DFT results

orthorhombic K₂CuTaSe₄ (space group Fddd, no. 70) was studied in r2SCAN+rVV10, where its minimum tantalum–selenium bond distance d_min equals 2.40 Å, its minimum copper–selenium bond distance d_min equals 2.44 Å and its minimum potassium–selenium bond distance d_min equals 3.44 Å.
Mobile electrons in orthorhombic Sr₂ZnAsP (space group Cmc2₁, no. 36) was studied in HSE06 + spin-orbit coupling, where its peak τ-scaled power factor σS²/τ at room temperature under the constraint abs(S) ≥ 100 μV K⁻¹ equals 4.9 ×10¹⁰ W/(m K² s), its peak τ-scaled power factor σS²/τ at 600 K under the constraint abs(S) ≥ 100 μV K⁻¹ equals 14 ×10¹⁰ W/(m K² s) and its peak τ-scaled power factor σS²/τ at 900 K under the constraint abs(S) ≥ 100 μV K⁻¹ equals 31 ×10¹⁰ W/(m K² s).
Within r2SCAN meta-GGA, trippkeite (copper(II) metaarsenite) is found to have a vibrational free energy at 50 K of 63 meV per atom, a vibrational free energy at 100 K of 60 meV per atom, a vibrational free energy at 200 K of 48 meV per atom, a vibrational free energy at 298 K of 27 meV per atom, a vibrational free energy at 600 K of -71 meV per atom and a vibrational free energy at 1000 K of -256 meV per atom.
Within HSE06 hybrid DFT, SrBi4Si3O13 (space group P63) is found to have an electronic part of the relative permittivity (εel) of 4.07, an optical index n of 2.02, an optical birefringence of 0.058, a normal-incidence reflectivity from ε∞ of 0.114 and an electronic contribution to the polarizability of 35.3 Å³ per formula unit.